Computed values

| Crystal | Case | Functional | Remark | Quadrupole coupling C_Q of ⁶⁷Zn [MHz] |
|---|---|---|---|---|
| amorphous InGaZnO4 of low density (5.53 g/cm³) | Zn atom (bonded to 4 O; 2.37 Å from the defect) at interstitial H (charge +1; as a hydroxyl; nearest metals Zn at 2.4 Å, Zn at 2.4 Å, Zn at 2.4 Å, Ga at 2.4 Å and In at 2.7 Å) | LAK on r2SCAN geometries | such values missed their lab check; a learned potential made the glass | 26.1 |